Task: estimate the r2SCAN with spin–orbit coupling result for lead barysilite (Pb₃Si₂O₇).
Answer: SOC-induced valence-band spin splitting 0.00 meV, spin-splitting coefficient αVB 0.00 eV Å, CB spin splitting 0.00 meV and conduction band spin splitting parameter αc 0.00 eV Å

Task: estimate the DFT (r2SCAN) result for monoclinic Li₅CuSe₃ (C2/c, #15).
Answer: effective hole mass along the crystallographic c axis 0.51 m_0, mh* (∥ b) 1.6 m_0 and effective mass of holes normal to the (100) plane 7.8 m_0

Q: What does r2SCAN+rVV10 give for triclinic Sr(OH)Br·4H₂O (P-1, #2)?
A: The formation energy from the elements is -1.38 eV per atom.

Task: estimate the DFT (r2SCAN) result for tetragonal Hf₅Fe₃ (P4/mmm, #123).
Answer: spectral width of the indefinite-permittivity range 0.00 eV and average interband contribution to Im(ε) in the 800–2500 nm range 33

Q: What does r2SCAN shifted to the HSE06 gap give for monoclinic HoP₃O₉ (Cc, #9)?
A: The n(0) is 1.55, the ε∞ is 2.41, the refractive index at 589 nm is 1.56, the optical birefringence (λ → ∞) is 0.014, the Δn(589 nm) is 0.015 and the V-number is 78.

Q: What does DFT (r2SCAN) give for Hf5TaSi4 (P4/m)?
A: The average QTAIM atomic volume of Hf is 15.1 Å3, the average QTAIM atomic volume of Ta is 19.2 Å3 and the average QTAIM atomic volume of Si is 20.0 Å3.

Q: What does DFT (r2SCAN) give for orthorhombic RaSr₃Sn₄O₁₂ (Amm2, #38)?
A: The formation energy relative to the convex hull is 17 meV per atom, the energy of cohesion is 5.13 eV per atom, the mass density is 7.04 g/cc and the formation energy with SOC is -2.430 eV per atom.

Q: What does DFT (r2SCAN) give for HfZr2TiN4 (P2/m)?
A: The average QTAIM atomic volume of Hf is 10.6 Å3, the average QTAIM atomic volume of Zr is 11.4 Å3, the average QTAIM atomic volume of Ti is 8.5 Å3 and the average QTAIM atomic volume of N is 12.2 Å3.